Compound  Functional  Remark  dTS(C-H), breaking bond [Å]  Transition-state H–O distance for the bond being formed [Å]  Magnitude of the imaginary vibrational wavenumber at the saddle point, slab kept rigid [cm-1]  Bader charge on the adsorbate in the transition state (net) [e]  ZPVE correction to the forward barrier height [eV]
CH3C(O)CHCCHC* + O* → CH2C(O)CHCCHC* + OH* on Ir(111)  rev-vdW-DF2  the barrier may be too low, as DFT didn't follow the whole path  1.59  1.11  385  -1.46  -0.13